DFT results

monoclinic InGaZnO4 [P2/m], fluorine in an interstitial position next to fluorine in an interstitial position, Ga and Zn ordered in rows, charge -1, spin 1/2, about Cs symmetry, nucleus: O with 2 Zn at 1.91 to 2.04 Å and 2 Ga at 1.93 to 2.05 Å, 2.44 Å from the atom with the most spin, mean of 2 alike by DD-PBE0 on HSE06 geometries (remark: this charge is never the stable one) -> ¹⁷O isotropic hyperfine coupling constant -10.5 MHz, ¹⁷O axial hyperfine parameter b with A∥ = a + 2b -9.06 MHz, e²qQ/h for ¹⁷O -1.78 MHz, spin density integrated over the atom's Voronoi cell 0.047 electrons
Pca21-phase HfO2 with calcium on 3.12% of its cation sites, 1.56% of its O sites vacant to compensate and a further 1.56% vacant without compensation, fully relaxed, one Hf31CaO62 SQS, uniform shift-across (SA) switching path through Pbcm, O passing through the cation planes by r²SCAN+rVV10 -> V‡ per cation site 32.33 Å3, computed bandgap energy (at the transition state) 1.6 eV
the reaction cyclo[CCHCHCHCHCH]* → cyclo[CCCHCHCHCH]* + H* on Si-terminated C54-TiSi2(111) by r²SCAN+rVV10//rev-vdW-DF2 (remark: the same calculation in rev-vdW-DF2 missed its lab check) -> activation energy from the adsorbed reactant 1.33 eV
a-Ta2O5 (4.7 OH/nm²), H2O adsorbed on a full inhibitor layer of bis(dimethylamino)dimethylsilane (bound by SiMe2(NMe2)2 + H* → SiC4H12N* + C2H7N; 3.1 per nm²), simulation cell cross-section 1.27 nm² by r²SCAN+rVV10 (remark: this method missed its lab check on layers' densities and losses; one patch of a glass that a learned potential made; the slab has a lower form) -> adsorption energy for molecular (undissociated) adsorption, negative if favorable -0.76 eV
clean Si(001)-2×1 with rebonded SB steps, reaction GeH2(g) → GeH2* (addition to dangling bonds; the Ge atom bridges the two sites) at the two atoms of the upper terrace's last dimer (bare Si and bare Si), 4.73 nm² cell by RPBE//r²SCAN+rVV10 (remark: not checked against measurements; the steps were kept buckled, though a level form with spins is lower in some methods) -> reaction energy ΔE, separated reactants → product, at the most favorable site found -2.37 eV
O vacancy in amorphous In–Ga–Zn–O with a cation ratio In:Ga:Zn of 1:4:1, structure 8, 174 atoms per cell by HSE06 + transition-state theory with r²SCAN prefactors (remark: a learned potential made the glass; not checked against measurements) -> log10 of the defect diffusion coefficient in cm²/s for charge state +2 at 100 °C -18.5, log10 of the defect diffusion coefficient in cm²/s for charge state +2 at 200 °C -14.9, log10 of the defect diffusion coefficient in cm²/s for charge state +2 at 300 °C -12.5, log10 of the defect diffusion coefficient in cm²/s for charge state +2 at 400 °C -10.8
amorphous Al2O3 with 7.2 OH per nm², 1-hexyne adsorbed, 1.11 nm² cell by ωB97M-V//r²SCAN+rVV10 (remark: not checked against measurements; includes a surface proton's move; one patch of a glass that a learned potential made; the slab has a lower form) -> adsorption energy for molecular (undissociated) adsorption, negative if favorable -0.93 eV
a-SiO2 (4.1 OH/nm²), reaction O-[C5H13O2Si]* + Hf(NEtMe)4 → O-Hf(NEtMe)3* + [C5H13O2Si]NEtMe (Hf(NEtMe)4 = tetrakis(ethylmethylamido)hafnium) at a full inhibitor layer of trimethoxy(propyl)silane (bound by Si(nPr)(OMe)3 + H* → SiC5H13O2* + CH4O; 2.8 per nm²), less one molecule per cell,, 1.45 nm² slab cell, gas phase at 10 Pa by transition-state theory on HSE06-D3(BJ)//r²SCAN+rVV10 (remark: not checked against measurements; crowded by its periodic images; one patch of a glass that a learned potential made; the slab has a lower form; with estimated vibrations) -> log10(net TOF / s⁻¹) at 150 °C, without competing reactions -26.3, log10(net TOF / s⁻¹) at 250 °C, without competing reactions -22.8, log10(net TOF / s⁻¹) at 350 °C, without competing reactions -20.4
reaction Mo(N(CH3)2)4* → Mo(N(CH3)2)3* + N(CH3)2* on Si-terminated tetragonal MoSi2(112) precovered with 15.7 Si per nm², cell cross-section 1.65 nm^2 by r²SCAN+rVV10//rev-vdW-DF2 (remark: this method puts whole depositions too far uphill; the surface itself rearranges; the layer rearranges into a lower form than its reference; an adsorbed state may be short-lived; the search may have missed a lower arrangement of the layer; the layer is metastable) -> energy change of the surface reaction, each species adsorbed on its own -1.38 eV
interstitial O at the asymmetric 52.2° grain boundary (3 -4 0)/(2 -11 10) (Σ75) in fcc Cu, site ranked 69 of 96 from the most stable by a learned potential, 1.04 solute atoms per nm² by RPBE (remark: not checked against measurements; it moved off that site as it relaxed) -> impurity segregation energy from the most stable site in the copper bulk (negative if the impurity is bound) -0.46 eV
ligand-exchange pathway from MoF6 + BCl3 to MoClF5 + BCl2F in the gas phase by PBE0-D3(BJ)//ωB97X-D3(BJ) (remark: not checked against measurements) -> ΔH_rxn at 298 K -32.5 kJ mol⁻¹
β-Si3N4, silicon monovacancy, spin magnetic moments of 0 and 1 μB in charge states -2 and -3, respectively by r²SCAN (remark: a lower electronic state was found; such values missed their lab check) -> E(q = -2, R_eq of q = -3) − E(q = -2, R_eq of q = -2) 1.46 eV, E(q = -3, R_eq of q = -2) − E(q = -3, R_eq of q = -3) 3.13 eV
clean (111) surface of rhodium, C atom (bonded to H and 2 C, and to Rh of the surface; one of 2 alike) of intact adsorbed MgCp2, adsorption density 1.01 nm⁻² by r²SCAN ΔSCF on r²SCAN+rVV10 geometries (remark: its lab check passed, but had no case like this; partly dissociated, with a bond stretched by over 18%; at best metastable, as a reacted form is lower) -> C 1s binding energy (referenced to the Fermi level, calibrated to one measured line) 283.95 eV
extra Ca atom in H-free amorphous silicon oxycarbide with 9% C, total charge +2, sample mean over the set of cells by PBEsol on r²SCAN geometries (remark: not checked against measurements; the glass is a bond-switching model) -> diffusion barrier for 10 Å of travel starting at the global-minimum site 1.48 eV
reaction Mo(acac)3(g) + 9/2 HCHO(g) → Mo(s) + 9/2 C2H2(g) + 21/2 CO(g) + 21/2 H2(g), acac: acetylacetonate by r²SCAN+rVV10//rev-vdW-DF2 (remark: this method missed its lab check, putting depositions too far uphill) -> ΔE_rxn (electronic) 25.44 eV, Gibbs reaction energy at 200 °C, all gases at 1 bar each 8.95 eV, Gibbs reaction energy at 300 °C, all gases at 1 bar each 6.11 eV, Gibbs reaction energy at 400 °C, all gases at 1 bar each 3.26 eV
MFM capacitor at V = 0 (film: Pca21 HfO2 (001), both electrodes: Ir (111)), 8 cation planes thick, fcc Ir strained to fit the film, abrupt single-domain model, polarization counted from cubic fluorite, planes counted from the interface that the polarization points away from by r²SCAN+rVV10 (remark: not checked against measurements; the electrode is strained by up to 6.4%) -> mean QTAIM charge of the cations in cation plane 7 2.66 e, mean QTAIM charge of the cations in cation plane 8 2.44 e
Ni + Rh system (two neutral atoms in free space), head-on approach along the lowest potential curve found, at the stated c.m. energy by scalar-relativistic MP2 (remark: not checked against measurements) -> distance of closest approach r_0 at E = 30 eV 1.253 Å, distance of closest approach r_0 at E = 100 eV 1.027 Å, distance of closest approach r_0 at E = 300 eV 0.812 Å, distance of closest approach r_0 at E = 1000 eV 0.605 Å, distance of closest approach r_0 at E = 3000 eV 0.4324 Å
amorphous SiO2 between TiN(001) electrodes with 1.7 more O per nm², O atom (bonded to 2 Si at 1.60 to 1.63 Å with an angle of 135°; 3.6 Å into the amorphous SiO2 from the electrode's outer plane) in a stack by LAK ΔSCF on r²SCAN geometries (remark: atoms' shifts narrowly missed their lab check; one small model of the interface; the shift's zero is unsure by a few tenths of an eV) -> E_B − ⟨E_B⟩ for O 1s (average taken in amorphous SiO2, 3–5.5 Å from the metal) 0.24 eV
oxidation of the Ge–Si bond in SiGe (modeled by the cluster Ge(SiH3)(OH)2-SiH3) by H2O2 combined with NH3 in aqueous solution, 3 extra waters included explicitly, relative to the preassociated etchant at 1 M, multistep oxidation path by B3LYP-D4/C-PCM (remark: this method missed its lab check; ωB97M-V's barriers for Ge and SiGe are far above those from measured etch rates) -> ΔG(lower → upper point) at T = 25 °C using the barrier-determining pair from ωB97M-V 49.2 kJ mol⁻¹
Ti(0001) with one Ti atom 2.2 Å below the surface replaced by Cl, Cl moves off-site on relaxation by rev-vdW-DF2 (remark: this method missed its lab check on pure metals; magnetic, but relaxed without spin; a whole plane shifted sideways, so it may depend on the slab's size; metastable, as a structure with a displaced host atom lies lower; reference state: a whole plane shifted sideways, so it may depend on the slab's size) -> seg. energy (ref. like site at depth 4.5 Å, negative favors this site) -0.08 eV
the gas-phase reaction VO(OiPr)3 + NH3 → VO(NH2)(OiPr)2 + iPrOH by transition-state theory on PBE0-D3(BJ) (remark: not checked against measurements; the barrier from the reactants' complex may be much higher) -> log10 k_eff (s⁻¹) per molecule at 100 Pa co-reactant pressure and 200 °C -5.8, log10 k_eff (s⁻¹) per molecule at 100 Pa co-reactant pressure and 300 °C -4.3, log10 k_eff (s⁻¹) per molecule at 100 Pa co-reactant pressure and 400 °C -3.2
gaseous GaMe(iBu), name: isobutyl(methyl)gallium by binary-encounter-Bethe (BEB) theory on Hartree-Fock orbitals with an ωB97M-V threshold (remark: not checked against measurements) -> total EI cross section (8 eV) 0.262 Å², total EI cross section (10 eV) 0.684 Å², total EI cross section (12 eV) 1.24 Å², total EI cross section (15 eV) 2.72 Å², total EI cross section (20 eV) 6.54 Å², total EI cross section (30 eV) 11.9 Å²
gas-phase dissociative ionization e⁻ + InMe2Br → InMe2 + Br⁺ + 2 e⁻ by ωB97M-V//ωB97X-D3(BJ) (remark: not checked against measurements) -> minimum energy thermochemically required for the reaction at 0 K 15.47 eV
4H-SiC, carbon antisite on the silicon site next to arsenic on the silicon site, 4H polytype, charge +1, C1 symmetry, local vibrational mode: the 2nd highest of 6 found about its light atoms, mostly of atoms other than the defect's C, in a phonon gap by HSE06 at r²SCAN's lattice (remark: its lab check passed, but had no case like this; the defect has a further local mode, which wasn't calculated) -> vibrational frequency in the harmonic approximation 722 cm⁻¹
the reaction Al(CH3)Cl2* → Al(CH3)Cl* + Cl* on Ni(111) by rev-vdW-DF2 (remark: this method missed its lab check; a bond is so stretched that an adsorbate may be little more than its pieces) -> activation energy from the adsorbed reactant 0.03 eV
baddeleyite-type HfO2, hydrogen in an interstitial position next to hydrogen in an interstitial position, most stable geometry for each charge state by HSE (remark: not checked against measurements) -> relaxation volume of the defect with charge 0 3.1 Å3, dE_f/dε for biaxial strain in the (001) plane, tension positive, q = 0 -74 meV/%, dE_f/dε (uniaxial stress ∥ [100], tensile ε > 0, q = 0) -5 meV/%
wurtzite GaN:Mg (12.5% of cation sites) with compensating N vacancies (4.17% of N sites), zero external stress, random alloy modelled by one Ga42Mg6N46 SQS by GGA-PBEsol (remark: not checked against measurements; the gap is narrow, which makes responses unsure) -> static relative permittivity ε_r normal to c at constant strain 10.94, clamped static relative permittivity along the c axis 12.09
TiN(100) (clean surface), MoO2Cl2 adsorbed on a full inhibitor layer of hexanethiol (bound by HexSH → C6H13S* + ½ H2; 5.6 per nm²), less one molecule per cell,, simulation cell cross-section 1.78 nm² by transition-state theory on r²SCAN+rVV10 (remark: not checked against measurements; with estimated vibrations) -> Arrhenius E_a for molecular desorption at 400 °C 3.30 eV, log10(ν_des / s⁻¹) for desorption of the intact molecule at 400 °C 19.1, log10 of the rate constant for non-dissociative desorption in s⁻¹ at 250 °C -12.7, log10 of the rate constant for non-dissociative desorption in s⁻¹ at 400 °C -5.6, log10 of the rate constant for non-dissociative desorption in s⁻¹ at 550 °C -1.1
amorphous SiCN:H with a hydrogen content of 39 at.% (simulation cell Si36N22C28H54), one CH4 molecule, lowest-energy solute site in one amorphous cell, centred 2.66 Å from the nearest atom of the solute-free host, minimum solute–host separation r(H–H) = 2.36 Å by r²SCAN+rVV10 (remark: not checked against measurements; the glass is a bond-switching model) -> solution energy (relative to the free gas, negative if bound) -0.29 eV, zero-point correction to the dissolution energy 0.04 eV
SiH3N(CH3)2 adspecies on the Si termination of tetragonal WSi2(112) by optB88-vdW//rev-vdW-DF2 (remark: the same calculation in rev-vdW-DF2 missed its lab check) -> energy of adsorption (negative = exothermic) -1.33 eV, formation energy referenced to gas-phase CH4, NH3, SiH4 and H2 0.24 eV
free-standing ZrO2 slab (parent phase: non-polar orthorhombic Pbcn, orientation: (111), cation layers: 5), orientation given for a 5.0 × 5.6 × 5.2 Å bulk cell, each surface carrying 2 adsorbed H2O per 48 Å² by one-shot HSE06 on r²SCAN+rVV10 orbitals and geometries (remark: not checked against measurements; the Pbcn crystal isn't quite a minimum; it may have no barrier to the lower form; only metastable) -> ΔE vs. bulk m-phase (P21/c) and free H2O at 0 K 174.8 meV per cation
gas-phase reaction Hf(CH3O)3Cp + cyclo[OSiH2OSiH2] → Hf(OSiH2OSiH2OCH3)(CH3O)2Cp, second reactant: a molecular model of a siloxane ring of two Si; surface modeled: silica by ωB97X-D3(BJ) -> entropy of the singlet transition state for step 2 of 2 relative to the separated reactants at 298 K and 1 bar -209.4 J/(mol K), zero-point energy contribution to the transition-state enthalpy relative to the separated reactants (singlet pathway, step 2 of 2) 8.5 kJ mol⁻¹